Simulation summary

gaseous GeOCl, name: chlorooxogermanium / ωB97M-V//ωB97X-D3(BJ) (remark: spin-contaminated) / Ge 4s share of the orbital emptied by vertical ionization: 33 % / Cl 3p share of the orbital emptied by vertical ionization: 29 % / Ge 4p share of the orbital emptied by vertical ionization: 20 % / O 2p share of the orbital emptied by vertical ionization: 13 % / root-mean-square radius of the orbital emptied by vertical ionization: 1.8 Å